DFT results

Calculations on a Hf self-interstitial (Hfᵢ) in monoclinic hafnium(IV) oxide [P2₁/c] (μ_tot(q = +2) = 0 μB, μ_tot(q = +1) = 1 μB) with DD-r²SCAN (remark: a lower electronic state was found; the host also self-traps holes; such values missed their lab check) yield a vertical emission energy if radiative (hole capture at charge +1) of 3.89 eV and a vertical photoionization energy (hole release from charge +2) of 5.56 eV.
With r²SCAN, we obtain for a Si self-interstitial (Siᵢ) in 4H-carborundum (μ_tot(q = +3) = 1 μB, μ_tot(q = +2) = 0 μB) (remark: one charge is never the lowest (negative U); such energies were too low in their lab check) a vertical emission energy if radiative (electron capture at charge +3) of 1.76 eV, a vertical photoionization energy (electron release from charge +2) of 2.45 eV, a vertical emission energy if radiative (hole capture at charge +2) of 0.16 eV and a vertical photoionization energy (hole release from charge +3) of 0.85 eV.
Calculations on interstitial N in β-Si3N4 [P63/m] (net spin 1 μB at charge -2 and 0 μB at charge -3, in a metastable form at charge -2) with HSE06 (remark: one charge is never the lowest (negative U); an unsure charge correction; such energies were too low in their lab check) yield a vertical emission energy if radiative (electron capture at charge -2) of 2.76 eV and a vertical photoionization energy (hole release from charge -2) of 3.01 eV.
Calculations on S incorporated on the O sublattice (SO) in bixbyite diindium trioxide (μ_tot(q = +1) = 1 μB, μ_tot(q = 0) = 0 μB) with HSE06 (remark: one charge is never the lowest (negative U); such energies were too low in their lab check) yield a vertical emission energy if radiative (electron capture at charge +1) of 0.26 eV and a vertical photoionization energy (electron release from charge 0) of 2.43 eV.